First-principles data

Q: What does rev-vdW-DF2 give for an ordered monolayer of the amine C10H6F17N (R-NH2 → RNH2*, R = 1H,1H,2H,2H-perfluorodecyl) on pristine MgO(100) (3.79 molecules/nm², 2 per cell)?
A: The number of gauche defects in the chains is 0 per cell, the ⟨N_bonds⟩ (molecule–surface) is 1 per molecule and the average adsorbate–substrate bond length d(N–Mg) is 2.30 Å.

Q: What does rev-vdW-DF2 give for an ordered monolayer of the thiol C8H18S (R-SH → RS* + ½ H2, R = octyl) on bare RuAl(110) (5.32 molecules per nm², 2 per cell) (remark: r2SCAN+rVV10's magnetism here may be an artefact)?
A: The number of gauche defects in the chains is 0 per cell, the ⟨N_bonds⟩ (molecule–surface) is 2 per molecule and the average adsorbate–substrate bond length d(S–Ru) is 2.35 Å.

Task: estimate the rev-vdW-DF2 result for an ordered monolayer of the phosphonic acid C18H39O3P (R-PO(OH)2 → RPO3H* + ½ H2, R = octadecyl) on clean Nb(110) (4.34 molecules/nm², 1 per cell).
Answer: number of gauche defects in the chains 0 per cell, ⟨N_bonds⟩ (molecule–surface) 4 per molecule and average adsorbate–substrate bond length d(O–Nb) 2.32 Å

Task: estimate the rev-vdW-DF2 result for an ordered monolayer of the phosphonic acid C11H25O3P (R-PO(OH)2 → RPO3H* + H*, R = undecyl, H* on a surface anion) on clean rutile TiO2(110) (3.49 molecules/nm², 2 per cell) (remark: sensitive to the slab's thickness; protons moved, so the layer isn't quite the equation's product).
Answer: number of gauche defects in the chains 0 per cell, ⟨N_bonds⟩ (molecule–surface) 1.5 per molecule and average adsorbate–substrate bond length d(O–Ti) 2.08 Å